Simulation summary

stannite CuZn2InS4 (space group I-42m)
functional: r²SCAN
formation energy: -0.8 eV atom⁻¹

Er(OH)Se (space group P2₁/m)
functional: r2SCAN+rVV10
formation energy: -2.2 eV atom⁻¹

full-Heusler Fe₂TiGe (space group Fm3̄m)
functional: r²SCAN
formation energy: -0.3 eV atom⁻¹

Ta₂ON₂ (space group Cmcm)
functional: r²SCAN
formation energy: -1.7 eV atom⁻¹

K3TiMnFeAs4 (space group Aem2)
functional: r2SCAN+rVV10
formation energy: -0.5 eV atom⁻¹

Sr₂SnWO₆ (space group P1̄)
functional: r2SCAN+rVV10
formation energy: -2.7 eV atom⁻¹

Th5CdAs2Se2 (space group R-3m)
functional: r2SCAN+rVV10
formation energy: -1.3 eV atom⁻¹

CeVSe3 (space group Cmcm)
functional: r²SCAN
formation energy: -1.6 eV atom⁻¹

Ca₂Cu₂S₃ (space group P6₃/mmc)
functional: r²SCAN
formation energy: -1.5 eV atom⁻¹

CuZn₃Ti₄N₈ (space group P1)
functional: r²SCAN
formation energy: -0.9 eV atom⁻¹

SrTi₃Ag₅ (space group Pmma)
functional: r²SCAN
formation energy: -0.1 eV atom⁻¹

Sc₂Mn₃Co (space group P6₃/mmc)
functional: PBEsol
formation energy: -0.2 eV atom⁻¹